Computed values

Compound; Case; Method; Remark; Change in C 1s binding energy on introducing the defect (initial-state model, single atom, lower in value of 2 kinds of site 3.2 Å from the defect centre) [eV]; Initial-state C 1s BE shift due to the defect for the atom with the higher of 2 distinct values 3.2 Å from its center [eV]; Initial-state contribution to the defect-induced O 1s binding-energy shift of an atom 3.3 Å from the defect's center [eV]
SiO2 on the polar faces of 4H-SiC; "O vacancy (charge 0; 0.7 Å into the amorphous SiO2 from the interface at the C face (000-1) of 4H-SiC; nearest its centre are Si at 1.2 Å, C at 1.2 Å and O at 2.1 Å) in a stack"; PBEsol on HSE06 geometries; "atoms' shifts narrowly missed their lab check; one small model of the interface"; -0.20; 0.05; -0.06